{"compound": "trigonal Ta2C", "space_group": "No. 164", "system": "Cl_i, other low-energy geometry: Cl_C with the ejected host C off-lattice, Cl–Ta coordination number 6, Cl offset 0.01 Å from the nearest ideal C site", "method": "r²SCAN", "smallest ħω of the three localized Cl modes in a rigid host lattice [meV]": 46, "second-lowest of the three local vibrational mode energies of Cl (host atoms fixed) [meV]": 48, "energy of the highest of the three local vibrational modes of Cl in a frozen host lattice [meV]": 49}
{"compound": "IrSi", "space_group": "Pnma", "system": "Cl trapped at a vacancy of Ir, Cl next to 4 Si and 1 Ir", "method": "r²SCAN", "smallest ħω of the three localized Cl modes in a rigid host lattice [meV]": 32, "second-lowest of the three local vibrational mode energies of Cl (host atoms fixed) [meV]": 33, "energy of the highest of the three local vibrational modes of Cl in a frozen host lattice [meV]": 40}
{"compound": "hexagonal MoP", "space_group": "No. 187", "system": "interstitial Cl (Cl_i) diffusion, Cl replacing P by kick-out, maximum-energy transition state for long-range migration in all three dimensions, coordination of Cl: 3 P + 4 Mo, host P shifted off lattice sites", "method": "r²SCAN", "vibrational quantum of Cl for the lower of two modes orthogonal to the reaction coordinate (rigid host) [meV]": 40, "upper local-mode energy ħω_⊥ of chlorine transverse to the path (frozen host) [meV]": 63}
{"compound": "cubic Ni3Si", "space_group": "No. 221", "system": "Cl_i, lowest-energy site, Cl coordinated by 6 Ni", "method": "r²SCAN", "smallest ħω of the three localized Cl modes in a rigid host lattice [meV]": 28, "second-lowest of the three local vibrational mode energies of Cl (host atoms fixed) [meV]": 58, "energy of the highest of the three local vibrational modes of Cl in a frozen host lattice [meV]": 58}
{"compound": "tetragonal IrO2", "space_group": "No. 136", "system": "Cl_i, alternative low-energy site, Cl kicks out a host O atom and occupies its site, coordinated by 3 Ir and 4 O, 0.26 Å from the nearest ideal O position, with host O displaced off-lattice", "method": "r²SCAN", "smallest ħω of the three localized Cl modes in a rigid host lattice [meV]": 18, "second-lowest of the three local vibrational mode energies of Cl (host atoms fixed) [meV]": 53, "energy of the highest of the three local vibrational modes of Cl in a frozen host lattice [meV]": 66}
{"compound": "orthorhombic MoN", "space_group": "No. 62", "system": "interstitial Cl (Cl_i) diffusion, ground state Cl on a N site with the N kicked out, highest saddle point for migration along [010], Cl coordinated by 4 Mo and 4 N, host Mo displaced from lattice sites", "method": "r²SCAN", "vibrational quantum of Cl for the lower of two modes orthogonal to the reaction coordinate (rigid host) [meV]": 30, "upper local-mode energy ħω_⊥ of chlorine transverse to the path (frozen host) [meV]": 82}